Computed values

[HSEsol] zincblende BAs, antisite arsenic on the boron sublattice neighboring antisite arsenic on the boron sublattice, lowest-energy configuration for each charge state (remark: the spin is unsure; the pair may not be bound; not checked against measurements): relaxation volume (charge +2, Fermi level at the valence band top) = 33.7 Å³, relaxation volume (charge +2, Fermi level at the conduction band bottom) = 31.7 Å³, slope of the formation energy with tensile biaxial strain in the (001) plane (charge +2, Fermi level at the valence band top, minimum over orientations) = -511 meV/%, slope of the formation energy with tensile biaxial strain in the (001) plane (charge +2, Fermi level at the valence band top, maximum over orientations) = -409 meV/%, slope of the formation energy with tensile strain under uniaxial stress along [110] (charge +2, Fermi level at the valence band top, minimum over orientations) = -271 meV/%, slope of the formation energy with tensile strain under uniaxial stress along [110] (charge +2, Fermi level at the valence band top, maximum over orientations) = -191 meV/%
[HSE06 on r2SCAN geometries] amorphous GaZnO_x (Ga/Zn = 1/1), Zn atom (bonded to 5 O; 2.65 Å from the defect) at interstitial H (charge +1; as a hydroxyl; nearest metals Zn at 2.3 Å, Ga at 2.6 Å, Ga at 2.6 Å, Zn at 2.6 Å and Zn at 2.7 Å) (remark: such values missed their lab check; a learned potential made the glass): quadrupole coupling C_Q of ⁶⁷Zn = 13.2 MHz
[hybrid DFT (HSE06)] V_O with added N near the a-SiO2/a-InGaZnO4 interface, 1.3 Å into the a-InGaZnO4 from interface 1 (remark: one site in one model; shallow levels aren't counted; the passivant doesn't stay bonded at the defect; includes a wider rearrangement of the stack; a more oxidized form may be more stable): stable charge with the Fermi level at the VBM of amorphous InGaZnO4 = 5 e
[DFT (r2SCAN)] amorphous InZnO_x (In/Zn = 1/3), Zn atom (bonded to 4 O; to 3 O without the defect; 3.62 Å from the defect) at an O vacancy with one H 2.1 Å away (charge -1; as H on metal; the missing O was bonded to 2 In and 2 Zn; the metals nearest to the vacant site are Zn at 1.7 Å, In at 2.0 Å, Zn at 2.3 Å, In at 2.6 Å and Zn at 2.6 Å) (remark: not checked against measurements; a learned potential made the glass; it may ionize in a larger cell; metals trap two of the electrons, and in HSE06 such forms are almost never as stable as charge +1; without the cell's charged background, about 0.2 eV higher per unit of positive charge; with the core hole its sign may differ): initial-state Zn 1s binding-energy shift (relative to its element's mean in the defect-free film) = 0.40 eV, initial-state Zn 1s binding-energy shift (relative to the same atom without the defect) = -0.24 eV